First-principles data

optB88-vdW gives NiTiAl2 (P3m1) a N(E) within ~0.2 eV of E_F of 0.719 states/eV per atom and an average v_F of 2.380 10⁵ m/s.
LDA (VWN) gives ZrPd3Si2 (P6/mmm) a N(E) within ~0.2 eV of E_F of 1.017 states/eV per atom.
HSE06 gives CaAgGa3 (I-4m2) a N(E) within ~0.2 eV of E_F of 0.319 states/eV per atom.
LAK gives Ag2LaMg (Fm-3m, no. 225) a N(E) within ~0.2 eV of E_F of 1.007 states/eV per atom and an average v_F of 3.841 10⁵ m/s.
OFR2 predicts that FeSi2 (Fm-3m) has a N(E) within ~0.2 eV of E_F of 0.873 states/eV per atom and an average v_F of 4.105 10⁵ m/s.
PBEsol gives CaRhNiSi2 (I-4m2) (-1.2% uniaxial strain along [110]) a N(E) within ~0.2 eV of E_F of 0.549 states/eV per atom, an energy difference ΔE with respect to the unstrained lattice of 1.145 meV/atom and a uniaxial stress σ (positive in tension) of -1.926 GPa.
rVV10 gives NiPt3Fe2 (C2/m, no. 12) a N(E) within ~0.2 eV of E_F of 0.939 states/eV per atom, a degree of spin polarisation around E_F of -46.28 % and a largest local magnetic moment (spin contribution) of 2.891 Bohr magnetons.
LDA predicts that Cu2TaMg (Pmmm, no. 47) has a N(E) within ~0.2 eV of E_F of 0.594 states/eV per atom and an average v_F of 5.646 10⁵ m/s.